Calculated properties

compound & space group & functional & remark & result \\
\hline
NbPtS2Se2 & Pm & OFR2 & doubtful: it includes the strain energy of another functional's geometry & formation energy -0.6 eV per atom \\
Ir4MgZnHf2 & I4/mmm & SCAN & - & calculated bandgap 0.0 eV \\